Simulation summary

Crystal, Symmetry, System, Method, Remark, Result
Ce1 F1 O4 V1, C2/m, temperature: 300, Boltzmann equation in PBEsol, -, average phonon linewidth-to-frequency ratio at 300 K from the Boltzmann transport equation with PBEsol 9.32 %
O6 Ra1 Sr1 Ti2, I4mm, -, BSE on r2SCAN, -, O K-edge XLD 1.13 Mb; Bethe-Salpeter exciton binding energy E_b of the first O 1s absorption peak 0.3 eV
Hf3CdN, Cmcm, -, "the Boltzmann equation for a metal (on r2SCAN's electron-phonon coupling, with PBEsol's spin-orbit correction)", -, "electron λ_mfp (300 K, r2SCAN, any SOC correction applied) 3.9 nm; phonon-limited electrical resistivity at 300 K 45.06 μΩ·cm; electrical resistivity of a square nanowire 8 nm wide at 300 K (r2SCAN, with any SOC correction) 30.4 μΩ·cm; electron Drude lifetime τ_D at T = 300 K from r2SCAN, with spin–orbit correction if any 9.0 fs; resistivity anisotropy ρ_max/ρ_min (r2SCAN, with any spin-orbit correction) 5.78; r2SCAN electron-phonon resistivity at 300 K in the lowest-resistivity direction, including any SOC correction 24.20 μΩ·cm"
monoclinic aluminum niobate, -, -, "PBEsol, on the structure from r2SCANh", -, clamped-ion dielectric permittivity within GGA-PBEsol 4.18
Ge2 Mn2 Tb1, I4/mmm, -, r²SCAN, 4f moments left out, magnetic moment per atom 0.00 μB/atom
F6 Mn1 Zn1, R3̄, -, HSE, -, "theoretical smallest direct band-gap energy E_g,dir 4.85 eV"
ordered In₀.₈₇₅Al₀.₁₂₅Sb, F4̄3m, (110) facet, r2SCAN+rVV10, -, surface energy 0.57 J m⁻²
VCoSb, F-43m, -, r²SCAN, -, average volume per atom 16.4 A^3/atom